hydroxylated bixbyite In2O3(111) (3.4 bridging OH per nm²) with adsorbed ClF3, adsorbed without dissociation, 0.56/nm² by r²SCAN+rVV10 (remark: not checked against measurements; partly dissociated, with a bond stretched by over 18%; at best metastable, as a reacted form is lower in r2SCAN+rVV10) -> E_ads (negative for stable adsorption) -1.88 eV
RhF6 on Rh(111) with 7.9 preadsorbed CO per nm², surface cell area 1.01 nm² by rev-vdW-DF2 (remark: this method missed its lab check on clean surfaces) -> adsorption energy (negative values indicate binding) -3.07 eV, coverage-induced change in adsorption energy from the clean surface (positive if weaker) 1.00 eV